First-principles data

According to DFT-r2SCAN, the point defect F_O in Ba₂ZrSnO₆ [I4/mmm] (1 in every 18 substituted) (remark: doubtful) has a net μ_spin per cell of 0.111 μ_B and a largest single-site spin moment (m_max) of 0.024 μ_B.

At the DFT-r2SCAN level, Cr substituting for Si in BaSiO3 [P212121] (1 in 8) shows a net μ_spin per cell of 2 μ_B.

According to r2SCAN+rVV10, the point defect Ga_Ge in Na₂GeS₃ [P2₁/c] (25% Ga-doped) has a net μ_spin per cell of 0.943 μ_B and a largest single-site spin moment (m_max) of 0.308 μ_B.

At the MS1 level, the neutral point defect v_Ta in 6H-Ba₃SrTa₂O₉ (calculated in a cell of 30 atoms) (remark: doubtful: the cell, or its vacuum, may be too small for this result) shows a net μ_spin per cell of 1.001 μ_B and a largest single-site spin moment (m_max) of 0.290 μ_B.

According to WC, the neutral point defect v_Ca in a sheet of CaMnCl₆ (calculated in a cell of 32 atoms) has a net μ_spin per cell of 14 μ_B and a largest single-site spin moment (m_max) of 2.781 μ_B.

According to DFT-PBEsol, the point defect Hf_Y in fergusonite yttrium niobate (1 in every 8 substituted) (remark: doubtful) has a net μ_spin per cell of 0.404 μ_B and a largest single-site spin moment (m_max) of 0.049 μ_B.

According to HISS, the point defect Cl_Se (site 4 of 5) in Mo₄ReS₅Se₅ [P1] (1 in every 10 substituted) (remark: doubtful: the cells may differ in a second way, such as a distortion that only some of them made, so their differences needn't come from the stated change) has a net μ_spin per cell of 1 μ_B and a largest single-site spin moment (m_max) of 0.859 μ_B.

At the r2SCAN+rVV10 level, the neutral point defect Zn_Te (site 2 of 6) in ordered Cd₀.₃₇₅Zn₀.₆₂₅Te [Pmm2] (calculated in a cell of 32 atoms) (remark: doubtful) shows a net μ_spin per cell of 0.250 μ_B and a largest single-site spin moment (m_max) of 0.027 μ_B.

At the DFT-r2SCAN level, the neutral point defect v_Mn (14-fold site) in Mn₄C [Pm3̄m] (calculated in a cell of 40 atoms) (remark: doubtful: a reported test of magnetic order or of stability may not show what is said of it) shows a net μ_spin per cell of 97.95 μ_B and a largest single-site spin moment (m_max) of 4.136 μ_B.

According to DD-RSH-CAM, the neutral point defect Li_Hf in Cs₂Li₂HfSe₄ [C222] (calculated in a cell of 36 atoms) has a net μ_spin per cell of 3 μ_B and a largest single-site spin moment (m_max) of 0.522 μ_B.

At the DFT-PBEsol level, Pb substituting for Ca in SrCaAuN [P21/m] (1 in 8) (remark: doubtful: the moment doesn't fit the electron count, so bands are partly filled on this k-mesh) shows a net μ_spin per cell of 0.882 μ_B and a largest single-site spin moment (m_max) of 0.240 μ_B.

At the DFT (LDA) level, Nb substituting for Sn in stannite Cu2HgSnSe4 [I-42m] (1 in 4) (remark: doubtful) shows a net μ_spin per cell of 0.370 μ_B and a largest single-site spin moment (m_max) of 0.175 μ_B.

At the DFT (LDA) level, the point defect Ni_Ga in zincblende gallium nitride (1 in every 16 substituted) shows a net μ_spin per cell of 3 μ_B and a largest single-site spin moment (m_max) of 1.618 μ_B.

At the r2SCAN+D3(BJ) level, the point defect Bi_Zr (next to 2 S and 4 Se) in HfZr₃S₃Se₅ [Cm] (1 in every 6 substituted) (remark: doubtful) shows a net μ_spin per cell of 0.258 μ_B and a largest single-site spin moment (m_max) of 0.031 μ_B.

At the DSH level, the neutral point defect v_As (site 2 of 3) in Ga₅AlP₃As₃ [P3m1] (calculated in a cell of 36 atoms) (remark: doubtful) shows a net μ_spin per cell of 1 μ_B and a largest single-site spin moment (m_max) of 0.123 μ_B.

According to DFT-PBEsol, a neutral Ca vacancy in CaAl2S2Se2 [Cccm] (56-atom cell) (remark: doubtful) has a net μ_spin per cell of 0.451 μ_B and a largest single-site spin moment (m_max) of 0.028 μ_B.

At the HLE17 level, Zr substituting for V in Ca2VO3 [C2/m] (1 in 8) (remark: doubtful) shows a net μ_spin per cell of 15 μ_B and a largest single-site spin moment (m_max) of 2.711 μ_B.

According to r2SCAN+rVV10, the neutral point defect v_Ni in MnNiF₆ [R3̄] (calculated in a cell of 32 atoms) has a net μ_spin per cell of 18.07 μ_B and a largest single-site spin moment (m_max) of 2.629 μ_B.

According to DFT-r2SCAN, the point defect Ti_Al in 3R-copper aluminum oxide (1 in every 16 substituted) has a net μ_spin per cell of 1 μ_B.

At the DFT-r2SCAN level, the neutral point defect v_Mg (4-fold site) in Mg₃CdSn₂O₈ [C2/m] (calculated in a cell of 28 atoms) (remark: doubtful) shows a net μ_spin per cell of 0.272 μ_B and a largest single-site spin moment (m_max) of 0.359 μ_B.

According to HSEsol, the point defect P_Se (site 1 of 2) in ordered PbSe₀.₅Te₀.₅ [P4/mmm] (1 in every 6 substituted) (remark: doubtful) has a net μ_spin per cell of 0.000 μ_B and a largest single-site spin moment (m_max) of 0.000 μ_B.

According to DFT-r2SCAN, the neutral point defect v_Cu (2-fold site) in Cu₄In₃AlO₈ [C2/m] (calculated in a cell of 32 atoms) has a net μ_spin per cell of 1 μ_B and a largest single-site spin moment (m_max) of 0.151 μ_B.

According to DFT-PBEsol, the point defect Ti_V (site 1 of 3) in V₃GaO₈ [Cm] (16.7% Ti-doped) has a net μ_spin per cell of 3 μ_B and a largest single-site spin moment (m_max) of 0.677 μ_B.

According to DFT-r2SCAN, the neutral point defect v_W (site 2 of 4) in W₄MoS₇Se₃ [Cm] (calculated in a cell of 30 atoms) (remark: doubtful) has a net μ_spin per cell of 0.000 μ_B.

According to DFT-PBEsol, Mn substituting for Cd in wurtzite CdSe [P63mc] (1 in 18) has a net μ_spin per cell of 5 μ_B and a largest single-site spin moment (m_max) of 4.226 μ_B.

At the DFT-PBEsol level, the neutral point defect v_Mn in Fr₂MnCl₄ [I4/mmm] (calculated in a cell of 28 atoms) shows a net μ_spin per cell of 3.001 μ_B and a largest single-site spin moment (m_max) of 4.291 μ_B.

According to PBEsol+SOC, the neutral point defect B_Al in NdAl₃B₄O₁₂ [R32] (calculated in a cell of 40 atoms) has a net μ_spin per cell of 5.904 μ_B, a largest single-site spin moment (m_max) of 2.788 μ_B and a largest absolute orbital contribution to an atom's magnetic moment of 1.872 μ_B.

According to DFT (LDA), a neutral H interstitial in RbCrCl3 [C2/c] (40-atom cell) (remark: not the ground state) has a net μ_spin per cell of 31 μ_B and a largest single-site spin moment (m_max) of 3.810 μ_B.

According to optB88-vdW, Ta substituting for Pb in tetragonal PbTiO3 [P4mm] (1 in 8) (remark: doubtful) has a net μ_spin per cell of 0.100 μ_B and a largest single-site spin moment (m_max) of 0.014 μ_B.

At the MS-PBEl level, the point defect Hg_Tl (9-fold site) in GdTl₉Te₆ [I4/m] (1 in every 18 substituted) (remark: doubtful) shows a net μ_spin per cell of 13.98 μ_B and a largest single-site spin moment (m_max) of 6.840 μ_B.

According to DFT-HSE06, Ni substituting for Co in MgZrIrCo [F-43m] (1 in 8) (remark: doubtful) has a net μ_spin per cell of 1.724 μ_B.

At the PBEsol+U level, Mn substituting for Fe in LiFeAl2O6 [C2/m] (1 in 5) (remark: not the ground state) shows a net μ_spin per cell of 14 μ_B and a largest single-site spin moment (m_max) of 2.895 μ_B.